Within r2SCAN+rVV10, Cs2TlMgBr6 in Fm-3m is found to have a volume of 34.2 Å³/atom.
Within r2SCAN+rVV10, BiScTe3 in R3m is found to have a volume of 32.4 Å³/atom.
Within r2SCAN+rVV10, a (10-10)-oriented surface of Ca3AsP2 in P-62m is found to have a surface energy of 1.19 J/m2.
Within r2SCAN+rVV10, NaLi2ErI6 in C2 is found to have a lowest optical vibration at Γ of 43 cm⁻¹, a highest vibration at Γ, with the longitudinal shift of 249 cm⁻¹ and a mean frequency of the polar vibrations of 108 cm⁻¹.